r²SCAN predicts that hafnium niobium tungsten carbide (Hf2NbWC4) [R-3m] has a net moment of 0.00 μB/atom. r2SCAN+rVV10 predicts that CsGe2Nb8Te8 [P422] has a net moment of 0.00 μB/atom. r²SCAN gives hafnium indium nitride (Hf5In3N3) [R3m] a net moment of 0.00 μB/atom. r²SCAN predicts that MgAl2O4 [P2/c] has a net moment of 0.00 μB/atom. r²SCAN gives BAsO3 [P213] a net moment of 0.00 μB/atom. SCAN gives zirconium tungsten oxide (ZrWO4) [P21/c] a net moment of 0.00 μB/atom. r²SCAN predicts that copper phosphide (CuP) [Pbca] has a net moment of 0.00 μB/atom. HSE predicts that Hf2N2Te [Immm] has a net moment of 0.00 μB/atom. r²SCAN predicts that barium vanadium oxide (BaV8O21) [P-1] has a net moment of 0.00 μB/atom. r²SCAN predicts that Ag2SiTe3 [Cc] has a net moment of 0.00 μB/atom. r²SCAN gives yttrium silver fluoride (YAgF4) [Pnma] a net moment of 0.00 μB/atom. r²SCAN predicts that CsNb12C8Se8 [P-3m1] has a net moment of 0.00 μB/atom. r²SCAN predicts that Zr2PdAsTe2 [R-3m] has a net moment of 0.00 μB/atom. r²SCAN gives tantalum gold carbide (Ta6Au2C3) [R-3m] a net moment of 0.00 μB/atom. r²SCAN gives BaNaB6Se [C2221] a net moment of 0.00 μB/atom. r2SCAN+U+rVV10 gives copper oxide (Cu19O20) [P-1] a net moment of 0.00 μB/atom. r2SCAN+rVV10 gives LiSi2As3 [Cc] a net moment of 0.00 μB/atom. r2SCAN+rVV10 predicts that strontium gallium selenide (Sr2Ga2Se5) [Pbca] has a net moment of 0.00 μB/atom. r²SCAN gives Ag3S4O16 [P-1] (remark: the magnetic order is undecided) a net moment of 0.04 μB/atom. r²SCAN gives Sr2HfZrS6 [P21/c] a net moment of 0.00 μB/atom. r2SCAN+U predicts that V4Ta4CrSr7O24 [Cmm2] has a net moment of 0.00 μB/atom. r2SCAN+U predicts that BaPbCdF6 [P3m1] has a net moment of 0.00 μB/atom. r2SCAN+U gives Mn3NiCuLiO8 [P213] a net moment of 0.50 μB/atom. r2SCAN+D4 gives AlTiTe3Cl [P-3m1] a net moment of 0.00 μB/atom. r²SCAN gives LiBTeO5 [Cc] a net moment of 0.00 μB/atom. r²SCAN predicts that hafnium indium carbide (Hf4In3C2) [P-6m2] has a net moment of 0.00 μB/atom. r2SCAN+rVV10 gives Ba2Sr2ZrW3O6N6 [R-3m] a net moment of 0.00 μB/atom. r²SCAN gives barium magnesium niobium oxide (Ba3MgNb32O56) [P1] a net moment of 0.00 μB/atom. r2SCAN+rVV10 gives CaSiN2 [Pbca] a net moment of 0.00 μB/atom. r2SCANh predicts that ReW7CuBa23O48 [F-43m] has a net moment of 0.00 μB/atom. r²SCAN gives scandium nickel antimonide (Sc2NiSb2) [P-4m2] a net moment of 0.00 μB/atom. PBE0 predicts that strontium calcium tungsten oxide (SrCaW2O8) [C2/m] has a net moment of 0.00 μB/atom.